{"compound": "Ce4MgN5", "space_group": "I4/mmm", "method": "r2SCAN", "ΔHf [eV atom⁻¹]": -1.52}
{"compound": "rhombohedral Sn2TeI2", "space_group": "R-3m", "method": "HSE06+D3", "ΔHf [eV atom⁻¹]": -0.42}
{"compound": "orthorhombic SrIn2O4", "space_group": "Pnma", "method": "derived from AMSET without the carriers' screening of phonons (r2SCAN's bands fitted to HSE06's, with spin-orbit coupling), and from the phonons' Boltzmann equation (r2SCAN)", "maximum n-type thermoelectric figure of merit at 900 K (κL scaled from 300 K)": 0.082}
{"compound": "tetragonal ordered Ga0.5Al0.5Sb", "space_group": "I-42d", "method": "HSEsol", "ε(0)": 12.8}
{"compound": "rhombohedral Mg2Zn3Sn2", "space_group": "R3m", "method": "r2SCAN+rVV10", "mass density [g/cc]": 5.64, "E_compound − E_competing phases [meV per atom]": 183, "cohesive energy [eV atom⁻¹]": 2.18, "electronic DOS g(EF) [per eV per atom]": 0.31}
{"compound": "tetragonal Rb3Ag2F6", "space_group": "I4/mmm", "method": "r2SCAN", "compression modulus [GPa]": 42}
{"compound": "tetragonal Ga2PbTe", "space_group": "I-42d", "method": "HSE06+D3", "calculated electronic band gap [eV]": 0.00}
{"compound": "orthorhombic BaPdGe2", "space_group": "Cmcm", "method": "r2SCAN+rVV10", "ΔHf [eV atom⁻¹]": -0.67}
{"compound": "trigonal Nb2C", "space_group": "P-3m1", "method": "r2SCAN", "intraband plasma energy at the r2SCAN level [eV]": 3.12, "line resistivity at 8 nm linewidth and 300 K (square cross-section, r2SCAN) [μΩ cm]": 51.9, "phonon-limited resistivity at 77 K from the Ziman formula (r2SCAN) [μΩ cm]": 2.51, "Drude relaxation time at 300 K (r2SCAN) [fs]": 21.6, "r2SCAN phonon-limited TCR at 300 K [% per K]": 0.415, "resistivity anisotropy ρ_max/ρ_min (r2SCAN)": 1.19}
{"compound": "tetragonal NiNb2O6(100) slab", "space_group": "P42/mnm", "method": "r2SCAN+U", "surface energy γ [J m⁻²]": 1.09}
{"compound": "trigonal BiAs2Te3", "space_group": "P-3m1", "method": "r2SCAN+rVV10", "mass density [g/cc]": 7.03, "E_compound − E_competing phases [meV per atom]": 63, "cohesive energy [eV atom⁻¹]": 2.75, "electronic DOS g(EF) [per eV per atom]": 0.05}
{"compound": "zinc-blende ZnS", "space_group": "F-43m", "method": "r2SCAN", "compression modulus [GPa]": 79, "experiment": "bulk modulus = 78 GPa (cubic, polycrystal, 293 K)"}